DFT results

amorphous indium gallium zinc oxide with an atomic ratio of In:Ga:Zn = 3:1:2, O atom (bonded to 1 In, 1 Ga and 2 Zn at 1.89 to 2.14 Å), quenched structure 5, no defects
functional: r2SCAN with semicore states
remark: such values missed their lab check; a learned potential made the glass
¹⁷O QCC (C_Q): 2.72 MHz

amorphous indium gallium zinc oxide with an atomic ratio of In:Ga:Zn = 1:1:2, O atom (of a hydroxyl; neighbours Zn at 1.97 Å (which has 6 O), Ga at 2.17 Å (5 O), In at 2.22 Å (5 O); H at 1.000 Å; 1.0 Å from the defect) at interstitial H (charge -1; as a hydroxyl; nearest metals Zn at 2.5 Å, Zn at 2.5 Å, Zn at 2.6 Å, Ga at 2.7 Å and In at 2.8 Å)
functional: LAK on r2SCAN geometries
remark: such values missed their lab check; a learned potential made the glass; metals trap two of the electrons, and in HSE06 such forms are almost never as stable as charge +1; includes a lasting rearrangement of the glass
¹⁷O QCC (C_Q): -4.91 MHz
quadrupole asymmetry parameter η: 0.47

low-density a-InGaZnO₄ (ρ = 5.53 g/cm³), O atom (bonded to 2 In and 2 Zn; 3.65 Å from the defect) at an O vacancy holding two H (charge 0; as two H on metals; the missing O was bonded to 3 In and 1 Ga; nearest metals Ga at 1.9 Å, In at 2.3 Å, In at 2.4 Å, In at 2.8 Å and In at 3.6 Å)
functional: HSE06 on r2SCAN geometries
remark: such values missed their lab check; a learned potential made the glass; includes a lasting rearrangement of the glass
¹⁷O QCC (C_Q): -2.11 MHz

amorphous gallium zinc oxide with an atomic Ga:Zn ratio of 5:1, O atom (bonded to 2 Ga and 1 Zn; 2.57 Å from the defect) at an O vacancy holding two H (charge +2; as one H on metal and a hydroxyl; the missing O was bonded to 3 Ga; nearest metals Ga at 1.8 Å, Ga at 1.9 Å, Ga at 2.2 Å, Ga at 3.4 Å and Ga at 3.7 Å)
functional: LAK on r2SCAN geometries
remark: such values missed their lab check; a learned potential made the glass
¹⁷O QCC (C_Q): 4.25 MHz